Q: What does PBE+D3(BJ) give for AuBiSe$_2$ (P3m1) (at 4 GPa)?
A: The electronic DOS in a window of about ±0.2 eV centered on the Fermi energy is 0.343 states/eV per atom.